First-principles data

crystal; space group; system; method; remark; result
monoclinic ZrO₂; -; tantalum on the zirconium site neighboring strontium on the zirconium site, charge -2, spin 1/2, about C1 symmetry, nucleus: Zr with 7 O at 1.99 to 2.32 Å, 3.92 Å from the atom with the most spin; r2SCAN on HSE06 geometries; "hardly checked against measurements for such a metal; the isotropic part lacks core polarization; in a test radical the isotropic part was over 25% off the all-electron value"; Zr-91 spin-dipolar hyperfine constant A_dip (A∥ = A_iso + 2A_dip) 1.45 MHz
breaking of the Si-O bond in a cluster model of SiO₂, Si(OSiH₃)(OH)₂-OSiH₃, on reaction with HF₂⁻ in the aqueous phase; -; microsolvated by 4 extra waters, 1 mol/L etchant, associative route; ωB97M-V/C-PCM//B3LYP-D4; this method missed its lab check; "maximum Gibbs energy rise from the reactants or any minimum to a later transition state at 25 °C 49.2 kJ/mol; log10(k_Eyring/s⁻¹) per bond at 25 °C with 1 mol/L etchant 4.2"
clean (2×2)-reconstructed InAs(111)B surface; -; neutral Ga atom on In's site, 1.92 nm² surface cell; ωB97M-V//r2SCAN+rVV10; r2SCAN+rVV10 missed its lab check; "ΔE_seg from layer 6 to layer 2, negative when the atom prefers layer 2 -0.17 eV; energy of the atom in the fourth layer relative to the sixth layer 0.10 eV"
a bilayer of PtSSe (Se-Pt-S from the bottom) on PtSe2 in AbC BcA stacking; -; sites lettered from the bottom, anions in capitals, strained to a common lattice; LDA; not checked against measurements; "valence band edge Ev relative to the vacuum above the top surface -6.083 eV; conduction band edge with respect to the vacuum level above the slab -5.345 eV"
amorphous In-Ga-Zn-O (In:Ga:Zn = 10:1:1); -; "Ga atom (bonded to 4 O; 3.36 Å from the defect) at interstitial H (charge +1; as a hydroxyl; nearest metals In at 2.8 Å, Zn at 2.8 Å, In at 2.9 Å, Ga at 3.4 Å and In at 3.7 Å)"; LAK on r2SCAN geometries; "such values missed their lab check; a learned potential made the glass; includes a lasting rearrangement of the glass"; C_Q (e²qQ/h) of ⁷¹Ga 26.1 MHz
reaction Cu(Me-amd)* → Cu* + Me-amd* on Al-terminated θ-CuAl2(001) precovered with 21.9 Cu per nm²; -; 1.46 nm² cell, Me-amd: N,N'-dimethylacetamidinate; RPBE//rev-vdW-DF2; "the surface itself rearranges; the layer rearranges into a lower form than its reference; an adsorbed state may be short-lived; the layer has a lower arrangement that the search missed; the barrier may be too high, as the path starts above the reactants' lowest state; counts from the reactant's rearranged layer; the top may be too high, as its layer is in a higher form than the reactant's; the layer is metastable"; activation energy from the adsorbed reactant 1.00 eV
RhAl intermetallic; Pm3̄m, no. 221; bismuth on the aluminum site, chemical potentials bounded by the elemental phases or spontaneous vacancy formation, competing compounds not considered; RPBE on r2SCAN geometries; not checked against measurements; "solution energy of Bi under Rh-rich conditions, relative to bulk Bi 2.93 eV; solution energy of Bi under Al-rich conditions, relative to bulk Bi 4.51 eV"
3-atom In cluster on bare β-Si₃N₄(0001); -; most stable structure located, not reacted with the substrate; rev-vdW-DF2; "the same calculation in r2SCAN+rVV10 missed its lab check; the surface is metastable, as it has a lower form"; "binding energy per atom relative to isolated adatoms (positive = bound) 0.03 eV; ΔE for detaching one adatom to infinite separation on the surface -0.46 eV; Eb = (E_slab + n E_atom − E_cluster/slab)/n 2.92 eV"
polar Pca2₁ ZrO₂ containing Er on 6.25% of cation sites together with compensating O-site vacancies on 1.56% of O sites; -; Zr₃₀Er₂O₆₃ SQS (one configuration), (111) film strained biaxially by -2%, collective polarization reversal with role reversal of polar and spacer layers; PBEsol; "the same calculation in r2SCAN+rVV10 missed its lab check; real films switch at far lower fields"; "intrinsic switching field from the maximum slope of the energy path, forward 7.9 MV/cm; homogeneous-switching coercive field from the path's steepest slope, backward 5.4 MV/cm"
wet-etch step in which aqueous F⁻ together with NH₄⁺ breaks the Si-Ge bond of SiH(GeH₃)(OH)-GeH₃ (cluster model for SiGe); -; extra explicit H2O: 3, etchant: 1 mol/L, preassociated, mechanism: associative; ωB97M-V/SMD//B3LYP-D4; "this method missed its lab check; ωB97M-V's barriers for Ge and SiGe are far above those from measured etch rates"; "maximum Gibbs energy rise from the reactants or any minimum to a later transition state at 25 °C 40.5 kJ/mol; log₁₀(k_TST/s⁻¹) per bond (25 °C, [preassociated etchant] = 1 M) 5.7"
wurtzite GaN; P63mc; Mg on Ga's site next to P on N's site, in its lowest form at each charge; DD-r2SCAN; "the pair may not be bound; not checked against measurements"; "relaxation volume ΔV_rel of the -1 charge state, Fermi energy at the valence band edge 16.6 Å^3; relaxation volume for q = -1, EF at the CBM 10.6 Å^3; strain derivative of the defect formation energy, dE_f/dε, for biaxial tension in the (001) plane, q = -1, EF at the VBM -339 meV/%; formation energy change per unit tensile strain under [100] uniaxial stress, q = -1, EF at the valence band maximum -114 meV/%"
4H-SiC; P6₃mc, no. 186; missing carbon atom neighboring nitrogen on the carbon site, on a hexagonal C lattice site and a quasi-cubic C lattice site, respectively, total spin moment 1 μB in the +2 charge state and 0 μB in the +1 charge state; HSE06; "the pair isn't bound at some charges; such barriers missed their lab check, and real ones can be far lower"; "Eb,p (classical, CC diagram, q = +1 before capture) 0.15 eV; Eb (Marcus), hole capture, q = +1 0.09 eV"
alpha-Al2O3; R-3c; Co on Al's site, charge -1, spin 3/2, about C3 symmetry, nucleus: Al with 6 O at 1.86 to 1.98 Å, 3.44 Å from the atom with the most spin, mean of 3 alike; r2SCAN on HSE06 geometries; -; "²⁷Al CQ -4.25 MHz; atomic spin population (Voronoi partitioning) 0.002 electrons"
bare Cu(100); -; "O atom (bonded to H and C, and to Cu of the surface; donating an H bond to O) of intact adsorbed hexafluoroacetylacetone (enol), coverage 0.99 per nm²"; RPBE ΔSCF on r2SCAN+rVV10 geometries; its lab check passed, but had no case like this; EB(O 1s) (EF = 0, calibrated to one experimental line) 532.44 eV
H-occupied O vacancy in amorphous In-Ta oxide with In:Ta = 5:1; -; mean across sites; HSE06 (relaxed in HSE06) + transition-state theory with r2SCAN prefactors; "a learned potential made the glass; not checked against measurements; in r2SCAN it would probably ionise first at some sites"; "log10 rate constant (s⁻¹) at 100 °C for transfer of H from metal to oxygen forming OH, lowest-barrier path, charge state +1 -2.2; log10 rate constant (s⁻¹) at 250 °C for transfer of H from metal to oxygen forming OH, lowest-barrier path, charge state +1 2.2; log10 rate constant (s⁻¹) at 400 °C for transfer of H from metal to oxygen forming OH, lowest-barrier path, charge state +1 4.6"
Si–Si bond cleavage in the silicon cluster model SiH₃-SiH₃ by HF in water; -; microsolvated by 2 extra waters, 1 mol/L etchant, associative route; PBE0-D3(BJ)/SMD//B3LYP-D4; "this method missed its lab check; the change with temperature is unreliable"; log10(k_Eyring/s⁻¹) per bond at 80 °C with 1 mol/L etchant -5.2
the 180° domain wall on (11-20) in wurtzite Zn0.750Be0.250O; -; the armchair inversion boundary, one random arrangement of 240 sites; r2SCAN+rVV10; not checked against measurements; "domain wall formation energy (DWE) 237 mJ/m²; mean Eb for domain wall motion by one step, wall kept flat 178 mJ/m²"
α-quartz SiO₂; -; phosphorus on the silicon site neighboring hafnium on the silicon site, energetically preferred configuration in each charge state; HSE06; not checked against measurements; "lowest of the three principal elastic dipole components, charge +1, Fermi level pinned to the VBM (positive = lattice dilation) -4.0 eV; elastic dipole tensor, middle principal component, q = +1, EF at VBM, positive if the defect expands the lattice 2.9 eV; maximum principal elastic dipole, charge +1, EF − E_VBM = 0 (positive for expansion) 8.8 eV"
amorphous In-Ga-Zn-O (In:Ga:Zn = 5:1:6); -; "O atom (neighbours Zn at 2.02 Å (which has 4 O), Ga at 2.07 Å (5 O), Zn at 2.10 Å (4 O), In at 2.21 Å (5 O); 3.83 Å from the defect) at an O vacancy (charge +2; the missing O was bonded to 4 Zn; nearest metals Zn at 2.0 Å, Zn at 2.1 Å, Zn at 2.1 Å, Zn at 2.3 Å and Ga at 3.3 Å)"; HSE06 on r2SCAN geometries; "such values missed their lab check; a learned potential made the glass"; "¹⁷O NMR quadrupolar coupling parameter C_Q -3.22 MHz; quadrupolar asymmetry 0.60"
H diffusion along the coincidence interface of Mo(110) with two sheets of graphene; -; cell matching 16:22, misorientation 6.2°, strain on graphene -0.1%/-2.6%; rev-vdW-DF2; "the same calculation in r2SCAN missed its lab check; an idealized interface"; segregation energy relative to the most stable site in bulk Mo (negative = favourable) -0.99 eV
rutile TiO₂; P4₂/mnm, no. 136; ruthenium on the titanium site, charge 0, spin 1, about D2h symmetry, nucleus: Ti with 6 O at 1.91 to 1.99 Å, 3.59 Å from the atom with the most spin, mean of 4 alike; HSE06; hardly checked against measurements for such a metal; "⁴⁷Ti hyperfine matrix eigenvalue with the smallest absolute value -0.13 MHz; intermediate-magnitude principal value of the ⁴⁷Ti hyperfine tensor -0.24 MHz; principal value of A(⁴⁷Ti) with the largest magnitude -0.95 MHz; core-polarization contribution to the ⁴⁷Ti isotropic hyperfine coupling 0.22 MHz"
Ru₂Al₃ intermetallic; I4/mmm, no. 139; tin diffusion by exchange with a vacancy, starting from Sn_Ru + V_Ru, lowest-energy pair with Sn moved to the Al site; PBEsol on r2SCAN geometries; "not checked against measurements; an upper bound; activation energies built on it missed their lab check"; "Em in the (001) plane 3.57 eV; upper bound on the migration barrier for three-dimensional diffusion 6.50 eV; highest transition-state energy among the impurity hops, referenced to the ground-state impurity–vacancy complex 2.56 eV"
diamond-cubic Ge; Fd-3m; Bi on Ge's site next to interstitial F, in its lowest form at each charge; DD-r2SCAN; -; "defect relaxation volume for q = 0 24.7 Å^3; formation energy sensitivity to equibiaxial tensile strain in the (001) plane for the defect with charge 0, ∂E_form/∂ε -148 meV/%; minimum ∂E_form/∂ε over orientations, uniaxial tension along [110] with lateral relaxation, charge state 0 -77 meV/%; dE_f/dε for uniaxial stress ∥ [110] (ε > 0 in tension, q = 0, max. over orientations) -68 meV/%"
reaction Si3H8* → SiH3SiH2* + SiH3* on Ru/Si-terminated CsCl-type RuSi(110) precovered with 3.1 PF3 per nm²; -; surface cell area 0.97 nm²; rev-vdW-DF2; "this method missed its lab check on clean surfaces' barriers; an adsorbate has partly split; it may split as it lands; the saddle has no imaginary mode on a rigid slab; the barrier may be too low, as DFT didn't follow the whole path"; activation energy from the adsorbed reactant 1.04 eV